Simulation summary

(2-1-13) intermetallic Fe8Al surface (#148); r2SCAN meta-GGA; WF: 4.77 eV
(001) intermetallic NbPt2 surface (#71); r2SCAN meta-GGA; WF: 5.22 eV
(221) B2 ScPt surface; r2SCAN+rVV10; WF: 3.46 eV
niobium boride Nb2B (#140), (332) facet; r2SCAN meta-GGA; WF: 4.19 eV
FePtSb4 (P2/m), (110) surface; r2SCAN meta-GGA; WF: 4.83 eV
(211) intermetallic HoIn surface (#221); DFT (PBEsol); WF: 3.44 eV
(010) intermetallic HoMgNi surface (#63), no spin; r2SCAN meta-GGA; WF: 3.53 eV
(221) Cu3Au-type ScIr3 surface; r2SCAN+rVV10; WF: 4.43 eV
strontium platinum silicide SrPt4Si4 (#97), (310) facet; r2SCAN meta-GGA; WF: 4.02 eV
(311) intermetallic ZrGa2 surface (#65); r2SCAN meta-GGA; WF: 4.23 eV
Tb2MgGe2 (P4/mbm), (301) surface; DFT (PBEsol); WF: 3.66 eV
Zr3Ru4In (R-3m), (10-11) surface; r2SCAN meta-GGA; WF: 3.85 eV
HfTi4N4 (C2/m), (101) surface; r2SCAN meta-GGA; WF: 3.01 eV
(201) intermetallic Ti2AgBe2 surface (#127); r2SCAN meta-GGA; WF: 4.42 eV
xifengite (Fe5Si3), (10-11) facet; r2SCAN meta-GGA; WF: 4.54 eV
(001) intermetallic Zr5Hg2In surface (#139); r2SCAN meta-GGA; WF: 3.80 eV
scandium rhodium silicide ScRh4Si2 (#62), (110) facet; r2SCAN meta-GGA; WF: 4.23 eV
hafnium tantalum germanide Hf3Ta2Ge3 (#193), (0001) facet; r2SCAN meta-GGA; WF: 3.68 eV
(110) intermetallic Pd2AuBi surface (#225); r2SCAN+rVV10; WF: 4.72 eV
La6Ir3Ga (P21/m), (20-1) surface; r2SCAN meta-GGA; WF: 2.98 eV
(100) intermetallic ZrNiIr surface (#74), no spin; r2SCAN meta-GGA; WF: 4.30 eV
(111) intermetallic Nb2Ga3Al3 surface (#115); r2SCAN meta-GGA; WF: 4.23 eV
ThGe2 (Cmmm), (110) surface; r2SCAN meta-GGA; WF: 4.33 eV
V5GeSi2 (I4/mcm), (100) surface; r2SCAN meta-GGA; WF: 4.14 eV